Simulation summary

Within rev-vdW-DF2, InB7N8 [Cmm2] (at 4 GPa) (remark: doubtful) is found to have a harmonic mean of the directional hole effective masses of 0.705 m_e.

A sheet of LiNbCl6 was studied in DFT (PBEsol), where its harmonic mean of the directional hole effective masses equals 1.996 m_e.

monoclinic MgCdZn2Si2O8 [C2] (-1.5% biaxial strain parallel to (010), zero out-of-plane strain) was studied in DFT (PBEsol) (remark: doubtful), where its harmonic mean of the directional hole effective masses equals 2.591 m_e.

orthorhombic GeHfO4 [Cmmm] was studied in DFT (PBEsol), where its harmonic mean of the directional hole effective masses equals 1.650 m_e, its VRH shear modulus G equals 115.8 GPa, its isotropic Young's modulus in the Voigt–Reuss–Hill (VRH) scheme equals 297.1 GPa, its Poisson's ratio (Hill) equals 0.283 and its longitudinal acoustic velocity (polycrystalline average) equals 6.922 km s⁻¹.

Within DFT (PBE), tetragonal Mg5Zn2O7 [I4/mmm] (+2.4% [001] uniaxial strain, lateral dimensions fixed) is found to have a harmonic mean of the directional hole effective masses of 0.861 m_e, an E(ε) − E(0) of 3.854 meV/atom and a uniaxial tensile stress (negative in compression) of 5.343 GPa.

Within GFN1-xTB (tight binding), orthorhombic AlB3N3P [Imm2] (3 GPa) is found to have a harmonic mean of the directional hole effective masses of 1.019 m_e.

β-Sn3N4 [P6_3/m] was studied in PBE+D3 (remark: doubtful), where its harmonic mean of the directional hole effective masses equals 3.147 m_e.

PbHgSSe [P3m1] was studied in DFT (PBEsol) (remark: doubtful), where its harmonic mean of the directional hole effective masses equals 0.805 m_e.

Within DFT (PBEsol), rhombohedral CsGeBr3 is found to have a harmonic mean of the directional hole effective masses of 0.052 m_e.

Within SCAN, orthorhombic KBiHf2O6 [Amm2] is found to have a harmonic mean of the directional hole effective masses of 1.769 m_e.

MgZnO2 [Cm] (+2.4% uniaxial strain along [010], other dimensions held) was studied in DFT (PBE), where its harmonic mean of the directional hole effective masses equals 0.848 m_e.

Within WC, trigonal ordered Na0.5Li0.5S [P3m1] is found to have a harmonic mean of the directional hole effective masses of 1.307 m_e.

Within r2SCAN meta-GGA, rhombohedral K4HgP2 [R-3m] (remark: doubtful) is found to have a harmonic mean of the directional hole effective masses of 2.407 m_e.

orthorhombic ordered GaP0.5As0.5 [Pmn2_1] was studied in r2SCAN meta-GGA, where its harmonic mean of the directional hole effective masses equals 0.193 m_e.

Within DFT (PBE), orthorhombic WO3 [Cmcm] (under +1.5% shear between [001] and [100]) (remark: doubtful) is found to have a harmonic mean of the directional hole effective masses of 1.649 m_e.

Within r2SCAN+D3(BJ), trigonal WMo3S4Se4 [P3m1] (-1% biaxial strain parallel to (0001)) is found to have a harmonic mean of the directional hole effective masses of 1.050 m_e, an E(ε) − E(0) of 3.321 meV/atom and a mean biaxial stress (tension positive) of -2.693 GPa.

alpha-Ge3N4 (+2% biaxial strain parallel to (10-10)) was studied in r2SCAN meta-GGA, where its harmonic mean of the directional hole effective masses equals 1.446 m_e.

Within DFT (PBE), tetragonal Sr2ZrSnO6 [I4/m] (using the Ba2ZrSnO6 cell parameters) (remark: doubtful) is found to have a harmonic mean of the directional hole effective masses of 2.199 m_e.

monoclinic Mg2Sb2O7 [C2/m] was studied in DFT-LDA, where its harmonic mean of the directional hole effective masses equals 3.053 m_e.

orthorhombic ordered Ge0.25Si0.75O2 [Cmmm] was studied in DFT (PBE), where its harmonic mean of the directional hole effective masses equals 1.299 m_e.

Within r2SCAN meta-GGA, monoclinic YIn3Al2N6 [Cm] is found to have a harmonic mean of the directional hole effective masses of 1.187 m_e.

Within GLLB-SC, tetragonal CdP2 [I4_122] (under +3% shear between [110] and [001]) is found to have a harmonic mean of the directional hole effective masses of 0.544 m_e.

Within DFT (PBEsol), pyrochlore Lu2Zr2O7 [Fd-3m] is found to have a harmonic mean of the directional hole effective masses of 1.216 m_e, a VRH shear modulus G of 91.66 GPa, an isotropic Young's modulus in the Voigt–Reuss–Hill (VRH) scheme of 234.9 GPa, an elastic tensor component C11 of 320.3 GPa and an elastic tensor component C12 of 108.4 GPa.

monoclinic Y2Al3B3N8 [Pm] (using the In2Al3B3N8 cell parameters) was studied in LAK, where its harmonic mean of the directional hole effective masses equals 1.788 m_e.

orthorhombic BaPbO3 [Imma] (uniaxial [100] strain of +0.5%) was studied in r2SCAN meta-GGA (remark: doubtful), where its harmonic mean of the directional hole effective masses equals 0.633 m_e.

A sheet of SnO (+1% uniaxial strain in its plane, at right angles to a shortest lattice vector) was studied in WC, where its harmonic mean of the directional hole effective masses equals 0.938 m_e, its E(ε) − E(0) equals -0.033 meV/atom and its σ_2D (uniaxial, tensile positive) equals 0.053 N/m.

monoclinic YScIn2N4 [Cm] (under +3% shear between [001] and [010]) was studied in DFT (PBEsol) (remark: doubtful), where its harmonic mean of the directional hole effective masses equals 0.554 m_e.

trigonal GeSi2 [P-3m1] (+2% biaxial strain parallel to (0001)) was studied in GFN1-xTB (tight binding), where its harmonic mean of the directional hole effective masses equals 0.326 m_e, its E(ε) − E(0) equals 8.912 meV/atom and its mean biaxial stress (tension positive) equals 3.027 GPa.

Within r2SCAN+rVV10, monoclinic WMoS2Se2 [Cm] (+0.75% biaxial strain parallel to (100)) is found to have a harmonic mean of the directional hole effective masses of 0.741 m_e.

Within mBJ, tetragonal Pb2HfZrO6 [P4/mmm] (remark: doubtful) is found to have a harmonic mean of the directional hole effective masses of 0.595 m_e.

Within DFT (PBEsol), orthorhombic Ba2ZrTiO6 [Amm2] (+3% biaxial strain parallel to (001)) (remark: doubtful) is found to have a harmonic mean of the directional hole effective masses of 1.300 m_e and an E(ε) − E(0) of 22.52 meV/atom.

Within DFT (PBE), HfSi2N4 [R3m] (-3% biaxial strain in the (11-20) plane, other dimensions held) is found to have a harmonic mean of the directional hole effective masses of 1.011 m_e.